Calculated properties

r²SCAN run on MgMoF6 (space group P-31c, trigonal), Fe-for-Mo substitution (Fe_Mo), 1/6 substitution finished: net spin magnetization integrated over the cell = 14 μB, highest spin moment of any atom = 4.206 μB
r²SCAN run on NiWO4 (space group P2/c), Sb substituting for W, 1 in 4 (remark: not the ground state) finished: net spin magnetization integrated over the cell = 7 μB, highest spin moment of any atom = 1.656 μB
r²SCAN+rVV10 run on CrIr5 (space group P4/mmm, tetragonal), Ni-for-Ir substitution (Ni_Ir) (site 2 of 3), 1/45 substitution finished: substitution energy = 0.04 eV
LDA run on CaYCu2Ga4 (space group Amm2, orthorhombic), (010) face, 10.6 Å thick (remark: doubtful: it includes the strain energy of another functional's geometry) finished: surface energy σ = 1.47 J/m²
BEEF-vdW run on antifluorite magnesium methanide, (111) face, 9.4 Å thick finished: conduction band minimum below the vacuum level = 2.72 eV
HSE06 run on Zr3Co2Zn (space group P4/mmm, tetragonal), neutral Co-on-Zr antisite defect (Co_Zr) (next to 8 Co and 6 Zr), 24-atom supercell finished: electron spin polarization in an energy window around E_F = 39.40 %, highest spin moment of any atom = 2.393 μB
r²SCAN run on HgZn4Se2Te3 (space group R3m, rhombohedral), (11-20) face, 6.3 Å thick finished: ionisation energy = 5.54 eV
LDA run on Ca4Mg (space group I4/m, tetragonal), (100) face, 9.6 Å thick (remark: doubtful: it includes the strain energy of another functional's geometry) finished: surface energy σ = 0.66 J/m²
PBEsol run on BeZn2SSe2 (space group Imm2, orthorhombic) finished: atomic volume = 19.4 Å³ per atom
vdW-DF3-opt1 run on Pb2GeBr6 (space group P-31m) finished: formation energy per atom = -1.04 eV per atom
HISS run on Ta2NbWRu2 (space group Cmmm), (100) surface, 8.9 Å film finished: work function φ = 4.76 eV
r²SCAN+rVV10 run on CoNiCu3 (space group I4mm, tetragonal), (110) face, 7.0 Å thick finished: magnetic moment = 0.52 μ_B/atom